* cesium tribromide in Pnma, (001) face, 14.3 Å thick film: HSE06 average nearest-neighbor distance 2.807 Å, distance between the top and bottom atomic planes of the slab 14.21 Å, shortest interatomic contact 2.404 Å
* ordered Rb$_{0.5}$Li$_{0.5}$Br in Immm: PBEsol+D3 Voigt–Reuss–Hill shear modulus 6.40 GPa, VRH Young's modulus 16.99 GPa, isotropic Poisson ratio (VRH) 0.328, polycrystalline longitudinal elastic wave velocity v$_l$ 2.695 km/s, transverse elastic wave velocity in the polycrystal 1.364 km/s, Debye temperature from elastic wave velocities 145.8 K
* VWCr$_2$ in P4/mmm, neutral Vac$_{\mathrm{V}}$ center, 32-atom supercell: r2SCAN DOS near E$_F$ (about ±0.4 eV) 0.781 states/eV per atom
* TiPtS$_3$Se in P3m1, Sb$_{\mathrm{S}}$ center (site 3 of 3), site fraction 1/12: rVV10 ΔE$_{sub}$ 2.1 eV